hexagonal close-packed elemental magnesium, neutral lattice vacancy, cell size N_atoms = 36 by r2SCAN meta-GGA → electronic DOS in a window of about ±0.4 eV centered on the Fermi energy 0.370 states/eV per atom
rhombohedral TlIn (R-3m), Cd at the Tl position, site fraction 1/16 by DFT (PBEsol) (remark: doubtful) → electronic DOS in a window of about ±0.4 eV centered on the Fermi energy 0.664 states/eV per atom
tetragonal CaPd₂As₂ (I4/mmm), neutral vacant Pd site, cell size N_atoms = 25 by r2SCAN meta-GGA → electronic DOS in a window of about ±0.4 eV centered on the Fermi energy 0.409 states/eV per atom
hexagonal Hf₅ZrN₆ (P-6m2), B at the N position (site 1 of 3), 16.7% B substitution by DFT-LDA → electronic DOS in a window of about ±0.4 eV centered on the Fermi energy 0.347 states/eV per atom
monoclinic VCo₂NiSi₂ (P2₁/m) by r2SCAN meta-GGA → electronic DOS in a window of about ±0.4 eV centered on the Fermi energy 0.773 states/eV per atom
CaCuP (P63/mmc), S substituting for P, 1 in 8 by DFT (PBEsol) (remark: doubtful) → electronic DOS in a window of about ±0.4 eV centered on the Fermi energy 0.241 states/eV per atom
cubic Li₃Ag (Fm-3m) by WC → electronic DOS in a window of about ±0.4 eV centered on the Fermi energy 0.372 states/eV per atom
orthorhombic ordered W₀.₅Mo₀.₅ (Pmm2), vanadium at the W position (site 3 of 4), site fraction 1/16 by rev-vdW-DF2 → electronic DOS in a window of about ±0.4 eV centered on the Fermi energy 0.534 states/eV per atom